DFT results

Within rev-vdW-DF2, the band of the Si-O stretch of OH bonded to Hf and Si (one mode per cell) at the reacting site before the step O-HfCl3* + iPrOH → O-HfCl2(OiPr)* + HCl (earlier: HfCl4 binds at O-H and loses Cl as HCl) on (101) surface of α-cristobalite SiO2 with 4.9 Q³ silanols/nm² (1.6 nm² cell) is found to have a mean length of the bonds involved in the stretch of 1.688 Å.